Simulation summary

Compound & Space group & Method & Remark & Bulk modulus K [GPa] \\
\hline
KLiZnTe$_2$ & P3m1, No. 156 & DFT-PBEsol & - & 26 \\
NaLi2P & R3m & MACE-MPA-0 (machine-learned potential) & - & 31 \\
ZrCoAl5 & P4/mmm & DFT-PBEsol & - & 119 \\
CaAg2Ga & R-3m & PET-OMAD-S (machine-learned potential) & - & 46 \\
Bi$_3$SbO$_8$ & P$\bar{1}$, No. 2 & DFT-PBEsol & - & 85 \\
monoclinic AlNbO4 & C2/m & DFT-r2SCAN & - & 194 \\
Sc$_2$N & P6$_3$mc, No. 186 & PET-MAD-S 1.6 (machine-learned potential) & - & 91 \\
Sr$_2$Rh & Fm$\bar{3}$m, No. 225 & DFT-PBEsol & - & 35 \\
La$_2$Y$_2$Ge$_2$O & I4/mmm, No. 139 & DFT-PBEsol & - & 81 \\
Hf$_2$SiP$_3$ & P$\bar{4}$m2, No. 115 & DFT-PBEsol & - & 143 \\
KCd$_2$InTe$_2$Se$_2$ & Fmm2, No. 42 & MACE-MPA-0 (machine-learned potential) & - & 23 \\
BaZrV$_2$O$_8$ & P$\bar{3}$m1, No. 164 & BEEF-vdW & - & 62 \\
Ba5SeS3Te & Cm & DFT-PBEsol & - & 41 \\
Sr2MgZn & P4mm & PET-OMAD-S (machine-learned potential) & - & 20 \\
Al2Se2ClBr & Cm & rVV10 & - & 16 \\
CaMgSn2O6 & Imm2 & rigid-ion Morse (force field) & - & 172 \\
AlLaZnIn$_2$ & I4mm, No. 107 & SevenNet-0 (machine-learned potential) & - & 54 \\
ZnInAlSeTe3 & P1 & DFT-PBEsol & - & 33 \\
LiAgPbF$_6$ & P312, No. 149 & DFT-PBEsol & - & 33 \\
La$_2$Ag$_3$Ga & Cm, No. 8 & DFT-PBEsol & - & 70 \\
Ti4AgC2Sb & P-6m2 & PET-OMat-S (machine-learned potential) & - & 124 \\
RbCsSc$_2$Se$_4$ & P$\bar{6}$m2, No. 187 & DFT-PBEsol & - & 43 \\
Al$_5$P$_4$As & Imm2, No. 44 & GFN1-xTB (tight binding) & - & 69 \\
ZrTiCu & P4/mmm, No. 123 & EAM (force field) & doubtful: it relaxed to a cell whose proportions differ from the given one's by over 8% & 108 \\
Ag2Al2S2TeSe & P1 & DFT-PBEsol & - & 62 \\
AlInN$_2$ & Pmn2$_1$, No. 31 & DFT-r2SCAN & - & 169 \\
BaCdGaGe$_2$ & I$\bar{4}$m2, No. 119 & PET-MAD-S 1.6 (machine-learned potential) & doubtful: it relaxed to a cell whose proportions differ from the given one's by over 8% & 49 \\
Ca$_3$As$_2$P & P$\bar{6}$2m, No. 189 & DFT-PBEsol & - & 53 \\
TiNbAl$_2$ & Pmn2$_1$, No. 31 & DFT-HSE06 & - & 142 \\
B2 ScRh & - & DFT-PBEsol & - & 154 \\
CaSr$_2$Br$_6$ & R$\bar{3}$m, No. 166 & rVV10 & - & 17 \\
Ga$_4$Te$_3$Se$_3$ & P1, No. 1 & PET-OMat-S (machine-learned potential) & - & 22 \\